Calculated properties

Task: estimate the DFT (LDA) result for few-layer MoS<sub>2</sub> (4 layers, stacking order AbA CaC AcA CbC) (registry given bottom first, anions in caps) (remark: not checked against measurements).
Answer: valence band maximum with respect to the top-surface vacuum level -5.518 eV and conduction band edge E<sub>c</sub> relative to the vacuum level on the upper side -4.662 eV

Task: estimate the optB86b-vdW result for the AbC/AcB structure of antiparallel (AP) bilayer HfSe<sub>2</sub> (under +4% biaxial strain, stacking listed bottom to top, anions in uppercase) (remark: not checked against measurements).
Answer: valence band maximum with respect to the top-surface vacuum level -5.920 eV and conduction band edge E<sub>c</sub> relative to the vacuum level on the upper side -5.046 eV

Task: estimate the DFT (LDA) result for a 3-layer stack of BN in Ab Bc Ab stacking (registry given bottom first, anions in caps) (remark: not checked against measurements).
Answer: valence band maximum with respect to the top-surface vacuum level -6.128 eV and conduction band edge E<sub>c</sub> relative to the vacuum level on the upper side -1.901 eV

Task: estimate the DFT (LDA) result for a 4-layer stack of WS2 in AbA BaB AcA CaC stacking (sites lettered from the bottom, anions in capitals) (remark: not checked against measurements).
Answer: valence band maximum with respect to the top-surface vacuum level -5.344 eV and conduction band edge E<sub>c</sub> relative to the vacuum level on the upper side -4.362 eV

Q: What does rev-vdW-DF2 with spin-orbit coupling give for a stack of 5 WSe<sub>2</sub> monolayers arranged as AbA BcB AbA BaB AbA (registry given bottom first, anions in caps) (remark: not checked against measurements)?
A: The absolute Γ-point VBM position (referenced to the vacuum above) is -5.017 eV, the fraction of the VBM state localized on layer 1 from the bottom is 9 %, the fraction of the VBM state localized on layer 2 from the bottom is 38 %, the fraction of the VBM state localized on layer 3 from the bottom is 35 %, the fraction of the VBM state localized on layer 4 from the bottom is 16 % and the fraction of the VBM state localized on layer 5 from the bottom is 3 %.

Task: estimate the HSE06 on r2SCAN+rVV10 geometries result for parallel-stacked bilayer InSe in the AbbA BccB configuration (P<sub>⊥</sub> = 4 GPa, sites bottom → top, anions uppercase) (remark: not checked against measurements).
Answer: vacuum-aligned VBM (upper-side vacuum as zero, at 0.19 of the Γ-to-K path) -5.914 eV, fraction of the VBM state localized on layer 1 from the bottom 51 %, fraction of the VBM state localized on layer 2 from the bottom 49 %, conduction band minimum at Γ relative to the top vacuum level -4.268 eV, contribution of layer 1 from the bottom to the conduction band minimum 46 % and contribution of layer 2 from the bottom to the conduction band minimum 54 %

Task: estimate the r2SCAN+rVV10 result for 1L-MoS<sub>2</sub> on polar 1L-CuGaP<sub>2</sub>Se<sub>6</sub> (2×2/1×1 interface, polar sheet strained to commensurability, its P toward MoS<sub>2</sub>, Cu-side contact) (remark: not checked against measurements).
Answer: valence band maximum relative to the vacuum above (at Γ in the supercell's folded zone) -5.774 eV, fraction of the VBM state localized on layer 1 from the bottom 99 %, fraction of the VBM state localized on layer 2 from the bottom 1 %, conduction-band minimum (CBM) at Γ in the folded zone, measured from the upper vacuum level -4.461 eV, contribution of layer 1 from the bottom to the conduction band minimum 96 % and contribution of layer 2 from the bottom to the conduction band minimum 4 %

Q: What does optB86b-vdW give for a 6-layer stack of H-MoTe2 in AbA BcB AbA BcB AbA BcB stacking (registry given bottom first, anions in caps) (remark: not checked against measurements)?
A: The valence band maximum with respect to the top-surface vacuum level is -4.982 eV and the conduction band edge E<sub>c</sub> relative to the vacuum level on the upper side is -4.153 eV.

Task: estimate the DFT-PBEsol result for an α-In2Se3-type monolayer of In2S3 (at -4% biaxial strain, relaxed from a polar start, fourfold metal below and sixfold above) (remark: not checked against measurements; another form is lower than the polar one).
Answer: valence band maximum with respect to the top-surface vacuum level -6.747 eV and conduction band edge E<sub>c</sub> relative to the vacuum level on the upper side -5.574 eV

Q: What does optB86b-vdW give for a vertical heterostructure of one HfSe<sub>2</sub> monolayer on one polar α-In<sub>2</sub>Se<sub>3</sub>-type Ga<sub>2</sub>Se<sub>3</sub> monolayer (1×1 stacked on 1×1, lattice mismatch accommodated by straining the polar layer, polarized away from HfSe<sub>2</sub> with its sixfold-coordinated side in contact) (remark: not checked against measurements)?
A: The valence band maximum with respect to the top-surface vacuum level is -5.633 eV and the conduction band edge E<sub>c</sub> relative to the vacuum level on the upper side is -5.196 eV.

Task: estimate the optB86b-vdW result for 4L MoSe<sub>2</sub> (AbA BaB AbA BaB) (registry given bottom first, anions in caps) (remark: not checked against measurements).
Answer: valence band maximum with respect to the top-surface vacuum level -5.216 eV and conduction band edge E<sub>c</sub> relative to the vacuum level on the upper side -4.261 eV

Task: estimate the DFT (LDA) result for the AbC/AcB structure of antiparallel (AP) bilayer HfS<sub>2</sub> (P<sub>⊥</sub> = 1 GPa, sites bottom → top, anions uppercase) (remark: not checked against measurements).
Answer: valence band maximum with respect to the top-surface vacuum level -6.318 eV and conduction band edge E<sub>c</sub> relative to the vacuum level on the upper side -5.446 eV

Task: estimate the DFT (r2SCAN) result for monolayer α-In<sub>2</sub>Se<sub>3</sub> (relaxed from a polar start, fourfold metal below and sixfold above) (remark: not checked against measurements).
Answer: valence band maximum with respect to the top-surface vacuum level -6.712 eV and conduction band edge E<sub>c</sub> relative to the vacuum level on the upper side -5.516 eV

Q: What does rev-vdW-DF2 with spin-orbit coupling give for a vdW trilayer of WSe<sub>2</sub> (AbA, bottom), MoSe<sub>2</sub> (BaB, middle) and WSe<sub>2</sub> (AbA, top) (stacking listed bottom to top, anions in uppercase, layers strained to a common in-plane lattice constant) (remark: not checked against measurements)?
A: The valence-band maximum (VBM) at K vs. vacuum above the slab is -5.082 eV, the fraction of the VBM state localized on layer 1 from the bottom is 48 %, the fraction of the VBM state localized on layer 2 from the bottom is 3 %, the fraction of the VBM state localized on layer 3 from the bottom is 48 %, the CB edge position (0.53 of the way from the zone centre to K) vs. top vacuum level is -4.160 eV and the contribution of layer 1 from the bottom to the conduction band minimum is 21 %.